DFT results

When the (1 0 0) surface of CaTiF6 (#225) (outermost layer F, subsurface CaTiF4, from the bulk band edges) is calculated with DFT-HSE06, the electron affinity is 4.03 eV.
When the (001) surface of Ag2Cu(NO3)4 (P-1) (ending in O (out of NO) over half a plane of O, N (out of NO), O, N (out of NO) and O, from the bulk band edges) is calculated with DFT-r2SCAN, the electron affinity is 6.25 eV.
When the (1 1 0) surface of Ge4TeSe3 (#31) (outermost layer GeSe, subsurface Ge, from the bulk band edges) is calculated with DFT-HSE06, the electron affinity is 3.86 eV.
When the (110) surface of Cu2BeGeTe4 (I-4) (ending in CuGeTe2 over CuBeTe2, from the bulk band edges) is calculated with DFT-HSE06, the electron affinity is 4.53 eV.
We ran DFT-HSE06 on the (3-2-12) surface of Sr6YGa(BO3)6 (R-3) (ending in O over O and 2 O, from the bulk band edges) and found that its electron affinity is 0.74 eV.
When the (0001) surface of K3Na(SO4)2 (#164) (outermost layer half a layer of K, subsurface O, from the bulk band edges) is calculated with DFT-r2SCAN, the electron affinity is 0.05 eV.
When the (0 1 0) surface of Ca5Al2Si3O14 (#15) (outermost layer 2 O (out of 8 O), subsurface 6 O (out of 8 O) and Ca, from the bulk band edges) is calculated with DFT-HSE06, the electron affinity is 0.22 eV.
When the (0001) surface of rhombohedral Cr2S3 (outermost layer half a layer of Cr, subsurface 3 S, from the bulk band edges) is calculated with DFT-HSE06, the electron affinity is 3.86 eV.
When the (10-10) surface of K6MgO4 (P63mc) (ending in K over 2 K, from the bulk band edges) is calculated with DFT-r2SCAN (remark: The ionisation energy lies outside the usual range, so it may be wrong), the electron affinity is -0.58 eV.
When the (1 0 1) surface of Ti2Pt2GaSb (#122) (outermost layer half a layer of Pt, subsurface TiSb, Pt and TiGa, from the bulk band edges) is calculated with DFT-HSE06, the electron affinity is 3.31 eV.
When the (001) surface of AgMg2GaSe4 (I-42m) (ending in half a plane of Mg over 2 Se, from the bulk band edges) is calculated with DFT-HSE06, the electron affinity is 4.88 eV.
When the (0 0 1) surface of Ag2In2SeS3 (#5) (outermost layer S, subsurface In, from the bulk band edges) is calculated with r2SCAN+rVV10, the electron affinity is 5.27 eV.
We ran r2SCAN+U on the (0 1 0) surface of NiVO3 (#2) (outermost layer O, subsurface Ni, from the bulk band edges) and found that its electron affinity is 4.27 eV.
We ran DFT-HSE06 on the (1 0 1) surface of Ba(NO3)Cl (#62) (outermost layer Cl, subsurface Ba, from the bulk band edges) and found that its electron affinity is 3.36 eV.
When the (11-20) surface of hexagonal perovskite Ba3Cr2WO9 (outermost layer 2 O, subsurface O, from the bulk band edges) is calculated with DFT-HSE06, the electron affinity is 2.89 eV.
When the (1 0 1) surface of CsAgF3 (#140) (outermost layer half a layer of F, subsurface half a layer of Ag, half a layer of F and CsF, from the bulk band edges) is calculated with DFT-r2SCAN, the electron affinity is 6.10 eV.
When the (1 0 -1) surface of BiIn2GaS6 (#11) (outermost layer S (out of InS), subsurface In (out of InS) and S, from the bulk band edges) is calculated with r2SCAN+rVV10, the electron affinity is 4.25 eV.
When the (1 0 1) surface of NaH2AsO4·H2O (#11) (outermost layer half a layer of H, subsurface 2 O, from the bulk band edges) is calculated with DFT-HSE06, the electron affinity is 2.31 eV.
When MoO3 (Pnma) is measured, the electron affinity is 6.4 eV. When the (10-1) surface of MoO3 (Pc) (ending in half a plane of O over O, from the bulk band edges) is calculated with DFT-HSE06, the electron affinity is 5.65 eV.
When the (1 1 0) surface of Cd2Si2As3P (#5) (outermost layer half a layer of As, subsurface Cd, from the bulk band edges) is calculated with DFT-HSE06, the electron affinity is 3.13 eV.
When the (001) surface of ScGa7N8 (Cm) (ending in Ga2N2 over Ga2N2 and ScGaN2, from the bulk band edges) is calculated with DFT-HSE06, the electron affinity is 2.99 eV.
When the (100) surface of Sr2MgWO6 (Fm-3m) (ending in half a plane of Sr2O2 over MgWO4, from the bulk band edges) is calculated with DFT-HSE06, the electron affinity is 0.48 eV.
We ran DFT-r2SCAN on the (1 1 0) surface of FeCr2Se4 (#12) (outermost layer half a layer of Fe, subsurface Se, from the bulk band edges) and found that its electron affinity is 5.05 eV.
When the (1 1 0) surface of Sr2Ge3O8 (#12) (outermost layer O, subsurface O and SrGe, from the bulk band edges) is calculated with DFT-r2SCAN, the electron affinity is 2.94 eV.